{"formula": "Ru3Ni", "sg": "Cmmm, orthorhombic", "case": "at the lattice parameters of Fe3Ni", "xc": "PBEsol", "density of electronic states g(E) within roughly 0.2 eV on either side of the Fermi level [states/eV per atom]": 1.494, "mean magnitude of the group velocity on the Fermi surface [10⁵ m/s]": 2.897}
{"formula": "LaCuSi", "sg": "P4/nmm, tetragonal", "xc": "r²SCAN", "density of electronic states g(E) within roughly 0.2 eV on either side of the Fermi level [states/eV per atom]": 0.485}
{"formula": "Co4AgCu", "sg": "Amm2", "xc": "vdW-DF-C09", "density of electronic states g(E) within roughly 0.2 eV on either side of the Fermi level [states/eV per atom]": 1.068, "degree of spin polarisation around EF [%]": -70.49, "highest spin moment of any atom [μB]": 1.688}
{"formula": "Sc2Ag2Cu2MgIn", "sg": "P-4m2", "xc": "PBEsol", "density of electronic states g(E) within roughly 0.2 eV on either side of the Fermi level [states/eV per atom]": 0.549, "shear modulus (VRH average) [GPa]": 36.89, "VRH-averaged elastic modulus E [GPa]": 97.97, "elastic stiffness constant C11 [GPa]": 159.9, "elastic stiffness constant C12 [GPa]": 42.12, "elastic stiffness constant C13 [GPa]": 83.45}
{"formula": "HgSnSe", "sg": "P2_1/m, monoclinic", "case": "at the lattice parameters of HgGeSe", "xc": "WC", "density of electronic states g(E) within roughly 0.2 eV on either side of the Fermi level [states/eV per atom]": 0.237}
{"formula": "MgMnCoPt", "sg": "F-43m, cubic", "case": "at the lattice parameters of MgMnRhPt", "xc": "LDA (VWN)", "density of electronic states g(E) within roughly 0.2 eV on either side of the Fermi level [states/eV per atom]": 0.808, "mean magnitude of the group velocity on the Fermi surface [10⁵ m/s]": 2.354, "degree of spin polarisation around EF [%]": -13.72, "highest spin moment of any atom [μB]": 3.309}
{"formula": "Ni3S", "sg": "C2/m", "case": "at 15 GPa", "xc": "optB88-vdW", "density of electronic states g(E) within roughly 0.2 eV on either side of the Fermi level [states/eV per atom]": 0.862}
{"formula": "VNi4S4", "sg": "I-42m, tetragonal", "case": "at the lattice parameters of HfNi4S4", "xc": "r²SCAN+rVV10", "density of electronic states g(E) within roughly 0.2 eV on either side of the Fermi level [states/eV per atom]": 1.125}
{"formula": "CaPdP", "sg": "P6_3/mmc, hexagonal", "xc": "vdW-DF-cx", "density of electronic states g(E) within roughly 0.2 eV on either side of the Fermi level [states/eV per atom]": 0.682}
{"formula": "Pb2SnZnTe4", "sg": "P4/mmm, tetragonal", "xc": "HSE06", "density of electronic states g(E) within roughly 0.2 eV on either side of the Fermi level [states/eV per atom]": 0.064}
{"formula": "Li3Dy", "sg": "Fm-3m", "xc": "LDA", "remark": "doubtful: the run may have ended in a false, metastable or unconverged electronic or spin state", "density of electronic states g(E) within roughly 0.2 eV on either side of the Fermi level [states/eV per atom]": 5.558, "mean magnitude of the group velocity on the Fermi surface [10⁵ m/s]": 0.694, "degree of spin polarisation around EF [%]": -80.12}
{"formula": "Pd", "sg": "Fm-3m", "case": "-0.75% biaxial strain in the (111) plane", "xc": "LAK", "density of electronic states g(E) within roughly 0.2 eV on either side of the Fermi level [states/eV per atom]": 2.314, "mean magnitude of the group velocity on the Fermi surface [10⁵ m/s]": 2.610, "elastic strain energy [meV/atom]": 0.981, "direction-averaged in-plane stress σip (positive for tension) [GPa]": -1.429}
{"formula": "Ni4CuAl3", "sg": "Pmmm, orthorhombic", "xc": "vdW-DF-cx", "density of electronic states g(E) within roughly 0.2 eV on either side of the Fermi level [states/eV per atom]": 0.588}
{"formula": "RuAl4Ni5", "sg": "P3m1, trigonal", "xc": "PBEsol+SOC", "density of electronic states g(E) within roughly 0.2 eV on either side of the Fermi level [states/eV per atom]": 1.088, "highest spin moment of any atom [μB]": 0.611, "largest magnitude of the atomic orbital moment μL [μB]": 0.063}
{"formula": "Hf3GeO", "sg": "Cmcm, orthorhombic", "xc": "PBEsol", "density of electronic states g(E) within roughly 0.2 eV on either side of the Fermi level [states/eV per atom]": 0.311}
{"formula": "Ta4Nb3W", "sg": "P4/mmm", "case": "+1.6% uniaxial strain along [100]", "xc": "vdW-DF", "density of electronic states g(E) within roughly 0.2 eV on either side of the Fermi level [states/eV per atom]": 1.271}